Calculated properties

tetragonal MnGa2S4 (I-42m)
functional: DFT (r2SCAN)
ab-plane effective electron mass: 0.34 m0
c-axis electron effective mass: 0.42 m0

RbFeF3 (Cmmm)
functional: r²SCAN+U
electron effective mass me* along the a direction: 17 m0

tetragonal Sr4EuCl10 (I4/mmm)
functional: r²SCAN+rVV10
ab-plane effective electron mass: 0.66 m0
c-axis electron effective mass: 8.8 m0

monoclinic KTeO2Br (P2_1/m)
functional: DFT (r2SCAN)
electron effective mass along the b axis: 0.39 m0
[10−1]-direction electron mass: 16 m0
electron effective mass at 6° from [101]: 23 m0

PaPdGeH (P3m1)
functional: DFT (r2SCAN)
ab-plane effective electron mass: 6.0 m0
c-axis electron effective mass: 4.2 m0

rhombohedral LiAgF6 (R-3)
functional: DFT (r2SCAN)
ab-plane effective electron mass: 12 m0
c-axis electron effective mass: 6.0 m0

triclinic Ga11O15N (P1)
functional: DFT (r2SCAN)
me* at 26° from b: 0.27 m0
effective mass of electrons in the plane perpendicular to that direction: 0.26 m0

orthorhombic C10H10N2 (Fdd2)
functional: r²SCAN+rVV10
electron effective mass along the b axis: 2.7 m0
c-axis electron effective mass: 4.1 m0
electron effective mass me* along the a direction: 16 m0